First-principles data

DFT-PBEsol gives perovskite-type BaZrO₃ in which sodium replaces 1 of the barium atoms and fluorine replaces 1 of the oxygen atoms in 8 formula units (energetically lowest arrangement found, zero-stress geometry, Amm2, pseudocubic a ≤ b ≤ c (a shortest, c longest)) (remark: the same calculation in r2SCAN+rVV10 missed its lab check; the cell is polar, so this may be a frozen ferroelectric's response; its symmetry isn't settled) a soft-mode frequency along the a axis of 18 cm⁻¹, a soft-mode frequency along the b axis of 18 cm⁻¹, an ω_soft (E ∥ c) of 62 cm⁻¹, a Δε_soft/ε_ion along a of 0.64, a relative contribution of the soft mode to the lattice dielectric constant along b of 0.64 and a fractional soft-mode contribution to ε_ion along c of 0.23. DFT-PBEsol gives anatase-phase TiO₂ with 2 Ga substituted for Ti and 1 O atom removed in a cell of 24 formula units (most stable configuration found, cell and ions fully relaxed, P2/m symmetry, ideal anatase axes (a ≤ b)) (remark: the same calculation in r2SCAN+rVV10 missed its lab check; its symmetry isn't settled) a soft-mode frequency along the a axis of 241 cm⁻¹, a soft-mode frequency along the b axis of 221 cm⁻¹, an ω_soft (E ∥ c) of 283 cm⁻¹, a Δε_soft/ε_ion along a of 0.45, a relative contribution of the soft mode to the lattice dielectric constant along b of 0.43 and a fractional soft-mode contribution to ε_ion along c of 0.15. r²SCAN+rVV10 gives a superlattice of alternating (111) layers of rock-salt MgO and ZnO (alternating slabs of 1 and 1 cation planes, no applied stress, R3̄m, pseudocubic basis (a ≤ b ≤ c)) (remark: this method missed its lab check) a soft-mode frequency along the a axis of 177 cm⁻¹, a soft-mode frequency along the b axis of 177 cm⁻¹, an ω_soft (E ∥ c) of 177 cm⁻¹, a Δε_soft/ε_ion along a of 0.27, a relative contribution of the soft mode to the lattice dielectric constant along b of 0.27 and a fractional soft-mode contribution to ε_ion along c of 0.27. r²SCAN+rVV10 predicts that Ca-substituted Ruddlesden-Popper Sr₅Ti₄O₁₃ (2 Ca on Sr sites per 2 f.u.) (lowest arrangement found, stress-free, space group Cc, the ideal Ruddlesden-Popper cell's axes a ≤ b) (remark: this method missed its lab check; the cell is polar, so this may be a frozen ferroelectric's response) has a soft-mode frequency along the a axis of 60 cm⁻¹, a soft-mode frequency along the b axis of 60 cm⁻¹, an ω_soft (E ∥ c) of 201 cm⁻¹, a Δε_soft/ε_ion along a of 0.15, a relative contribution of the soft mode to the lattice dielectric constant along b of 0.15 and a fractional soft-mode contribution to ε_ion along c of 0.14. DFT (LDA) predicts that rutile TiO2 with 2 Sc for Ti and 1 O vacancy in 24 formula units (lowest arrangement found, stress-free, space group P1, the ideal rutile cell's axes a ≤ b) (remark: the same calculation in r2SCAN+rVV10 missed its lab check; the cell is polar, so this may be a frozen ferroelectric's response; undoped rutile TiO2 comes out much too soft) has a soft-mode frequency along the a axis of 37 cm⁻¹, a soft-mode frequency along the b axis of 37 cm⁻¹, an ω_soft (E ∥ c) of 76 cm⁻¹, a Δε_soft/ε_ion along a of 0.48, a relative contribution of the soft mode to the lattice dielectric constant along b of 0.44 and a fractional soft-mode contribution to ε_ion along c of 0.13.